Crystal, Symmetry, System, Method, net magnetization [μ_B/atom]
Pb₂FeTaO₆, "P4/mmm, #123", in the Ba₂FeTaO₆ lattice, LAK, 0.50